Computed values

compound, space group, system, theory, remark, result
Ba₃Mg₂(101) surface, P4/mmm, film thickness 8.4 Å, DFT (r2SCAN), -, surface formation energy 0.48 J/m^2
CdZn₂O₃, Cc, -, hybrid DFT (HSE06), -, shortest interatomic distance d_min 1.969 Å
Pt₃AgCu₈, -, "film, in (001) orientation,, ~13 Å slab cut parallel to the {111} planes of the cubic parent structure", DFT (r2SCAN), doubtful, DOS within ~0.2 eV of E_F 0.344 states/eV per atom
Ga₄As₃Bi, C2, "aluminum-on-gallium substitution (Al_Ga) (next to 2 As and 2 Bi), 1 in every 24 substituted", hybrid DFT (HSE06), -, calculated HOMO-LUMO gap 0.053 eV
SrAuBiSe₃, P2₁/m, "neutral selenium-site vacancy (V_Se) (next to 2 Bi, 2 Se and 3 Sr), vs. pure elements, 24 atoms/cell", r²SCAN+SOC, doubtful: it includes the strain energy of another functional's geometry, E_f 1.70 eV
Ta7VC8, P-1, "neutral Ta vacancy (site 4 of 4), 32-atom cell", r²SCAN+SOC, -, DOS within ~0.4 eV of E_F 0.318 states/eV per atom
Mo₄GaS₈, F4̄3m, -, hybrid DFT (HSE06), -, spin polarisation near the Fermi level -68.84 %; highest spin moment of any atom 0.197 μB
Zr3GeSi, C2/m, "neutral Zr vacancy (next to 2 Ge and 4 Si), 30-atom cell", DFT (r2SCAN), -, mean outward NN displacement Δr around the defect -0.021 Å; maximum atomic displacement in the host lattice 0.101 Å